formula & space group & case & functional & remark & result \\
\hline
HgScPd$_2$ & Fm-3m & fixed Pd$_2$AuHg cell & PBEsol & - & density of states within about 0.2 eV of the Fermi level 0.587 states/eV per atom; elastic constant C11 149.8 GPa; elastic constant C12 174.8 GPa; elastic constant C44 75.63 GPa \\
hexagonal close-packed ruthenium & - & - & rev-vdW-DF2 & - & density of states within about 0.2 eV of the Fermi level 0.828 states/eV per atom; mean Fermi velocity 6.429 10⁵ m/s \\
Co$_6$TaTi & P4/mmm & uniaxial strain ε = +1% along [100] & PBEsol & - & density of states within about 0.2 eV of the Fermi level 1.141 states/eV per atom; energy relative to the unstrained cell 0.864 meV/atom; uniaxial stress, positive in tension 2.379 GPa \\
Nb$_2$RbO$_5$ & Cmmm & -2.25% biaxial strain in (001), no Poisson relaxation & r²SCAN & - & density of states within about 0.2 eV of the Fermi level 0.187 states/eV per atom; energy relative to the unstrained cell 20.64 meV/atom; mean in-plane stress, positive in tension -11.84 GPa \\
Ga$_3$AlN$_2$Sb$_2$ & Cm & - & PBEsol & - & density of states within about 0.2 eV of the Fermi level 0.213 states/eV per atom \\
ordered ReTe$_{1.5}$S$_{0.5}$ & - & two-dimensional crystal & PBEsol & - & density of states within about 0.2 eV of the Fermi level 0.229 states/eV per atom \\
LaKSi$_4$ & Pmmm & +3% biaxial strain in (100), no Poisson relaxation & RPBE+D3 & - & density of states within about 0.2 eV of the Fermi level 0.414 states/eV per atom \\
Ni$_2$PtTiSi$_4$ & Pm & - & TPSS & - & density of states within about 0.2 eV of the Fermi level 0.467 states/eV per atom \\
HfTiSi2 & Pmn21 & +2% uniaxial strain along [100], other dimensions held & PBEsol & - & density of states within about 0.2 eV of the Fermi level 0.268 states/eV per atom; energy relative to the unstrained cell 4.917 meV/atom; uniaxial stress, positive in tension 5.179 GPa \\
AlW$_2$C & P6$_3$/mmc & - & WC & - & density of states within about 0.2 eV of the Fermi level 0.650 states/eV per atom \\
C15 Au$_2$Na & - & 2.5 GPa & PBE & - & density of states within about 0.2 eV of the Fermi level 0.235 states/eV per atom; shear modulus (Hill average) 30.53 GPa; Young's modulus (Hill average) 81.95 GPa; elastic constant C11 114.8 GPa; elastic constant C12 72.30 GPa; elastic constant C44 38.92 GPa \\
α-yttrium trialuminide & - & -3.6% (0001) biaxial strain & RPBE & doubtful & density of states within about 0.2 eV of the Fermi level 0.470 states/eV per atom; energy relative to the unstrained cell 23.30 meV/atom \\
W$_3$Ti & P2/m & - & PBEsol & - & density of states within about 0.2 eV of the Fermi level 0.917 states/eV per atom; mean Fermi velocity 3.954 10⁵ m/s \\
NbPCl & P-6m2 & - & rev-vdW-DF2 & - & density of states within about 0.2 eV of the Fermi level 0.480 states/eV per atom \\
Heusler InMgNi$_2$ & - & - & r²SCAN & - & density of states within about 0.2 eV of the Fermi level 0.574 states/eV per atom; mean Fermi velocity 5.923 10⁵ m/s \\
Y3Sc3FeSb2 & Amm2 & +2% uniaxial strain along [010], other dimensions held & r²SCAN & - & density of states within about 0.2 eV of the Fermi level 0.965 states/eV per atom; energy relative to the unstrained cell 3.009 meV/atom; uniaxial stress, positive in tension 1.957 GPa \\
CSn$_5$ & Imm2 & 2 GPa & PBEsol & - & density of states within about 0.2 eV of the Fermi level 0.160 states/eV per atom \\
TaWMo2 & P2/m & -2% biaxial strain in the (001) plane & revPBE & - & density of states within about 0.2 eV of the Fermi level 0.432 states/eV per atom; mean Fermi velocity 7.256 10⁵ m/s; energy relative to the unstrained cell 18.09 meV/atom; mean in-plane stress, positive in tension -8.767 GPa \\
Ni$_4$PdFe$_3$Mn$_2$ & P4mm & - & PBE & - & density of states within about 0.2 eV of the Fermi level 0.782 states/eV per atom; spin polarisation near the Fermi level -50.89 %; largest spin moment on one atom 3.525 μB \\
Sn$_2$CuAgNi$_4$ & P4/mmm & uniaxial strain ε = -1% along [100] & PBEsol & - & density of states within about 0.2 eV of the Fermi level 0.578 states/eV per atom; energy relative to the unstrained cell 0.149 meV/atom; uniaxial stress, positive in tension -0.544 GPa \\
Ni4GeSi & P-6m2 & on the lattice of Pt4GeSi & PBE & - & density of states within about 0.2 eV of the Fermi level 0.837 states/eV per atom \\
TaNbN & Cm & +1.5% biaxial strain in the (001) plane & PBEsol & - & density of states within about 0.2 eV of the Fermi level 0.370 states/eV per atom; energy relative to the unstrained cell 7.953 meV/atom; mean in-plane stress, positive in tension 6.851 GPa \\
Sn5Ge4Pb & R3m & - & PBEsol & - & density of states within about 0.2 eV of the Fermi level 0.138 states/eV per atom \\
Zn$_2$ScTe$_3$H & P-6m2 & fixed ScZn$_2$Te$_3$F cell & PBEsol & - & density of states within about 0.2 eV of the Fermi level 0.154 states/eV per atom \\